cubic CaF$_{2}$, Si$_{i}$ by r²SCAN (remark: this charge state isn't settled) → distance between Si and its nearest neighbor F in the +4 charge state 1.67 Å, distance between Si and its nearest neighbor F in the +2 charge state 1.82 Å, distance between Si and its nearest neighbor F in the +1 charge state 1.92 Å, distance between Si and its nearest neighbor F in the 0 charge state 2.07 Å, distance between Si and its nearest neighbor F in the -1 charge state 1.85 Å, distance between Si and its nearest neighbor F in the -2 charge state 1.96 Å
rutile MgF$_{2}$ (P4$_{2}$/mnm), Si$_{i}$ by DD-RSH-CAM → distance between Si and its nearest neighbor F in the +4 charge state 1.65 Å, distance between Si and its nearest neighbor F in the +2 charge state 1.63 Å, distance between Si and its nearest neighbor F in the +1 charge state 1.73 Å, distance between Si and its nearest neighbor F in the 0 charge state 1.89 Å, distance between Si and its nearest neighbor F in the -1 charge state 1.69 Å, distance between Si and its nearest neighbor Mg in the -3 charge state 2.52 Å